We ran r2SCAN meta-GGA on Ti<sub>8</sub>CrBi<sub>2</sub> (Immm) and found that its electrons per atom (filled shells, Ti 3d) is 3.0, its band centre from the Fermi level (filled shells, Ti 3d) is -1.46 eV, its electrons per atom (filled shells, Cr 3d) is 5.3, its band centre from the Fermi level (filled shells, Cr 3d) is -1.75 eV, its electrons per atom (filled shells, Bi 6s) is 1.6 and its band centre from the Fermi level (filled shells, Bi 6s) is -12.22 eV.